DFT results

With LAK on r2SCAN geometries, we obtain for an In atom (bonded to 4 O at 2.02 to 2.18 Å) in non-crystalline InGaZnO₄ formed by cooling at 3 kelvin per picosecond (pristine, quenched model 2) (remark: such values missed their lab check, which had only other elements; a learned potential made the glass) a ¹¹⁵In NMR quadrupolar coupling parameter C_Q of -405 MHz.